Calculated properties

- Zn$_{3}$Au$_{2}$Ba in C2/m, compare: structure: LDA against the same structure relaxed again LDA energy relative to the lower-energy structure reported for its trial 53 meV/atom
- AuCu3-type Pt$_{3}$Nd, compare: structure: LDA against the same structure relaxed again LDA energy relative to the lower-energy structure reported for its trial 63 meV/atom
- L12 TiAl3 in Pm-3m, compare: structure: LDA against the same structure relaxed again LDA energy relative to the lower-energy structure reported for its trial 34 meV/atom
- rock-salt HfN in Fm-3m, compare: structure: LDA against the same structure relaxed again LDA energy relative to the lower-energy structure reported for its trial 16 meV/atom